1. tetragonal barium lanthanum aluminum oxide BaLaAlO$_{4}$ (space group I4mm), compare: structure: PBE against the same structure E$_{PBE}$ − E$_{PBE}$(lower structure in the trial's report) 81 meV per atom
2. tetragonal BeCN$_{2}$ (space group I$\bar{4}$m2), compare: structure: PBE against the same structure E$_{PBE}$ − E$_{PBE}$(lower structure in the trial's report) 59 meV per atom
3. monoclinic manganese oxide MnO$_{2}$ (space group P2/m), compare: structure: PBE against the same structure E$_{PBE}$ − E$_{PBE}$(lower structure in the trial's report) 26 meV per atom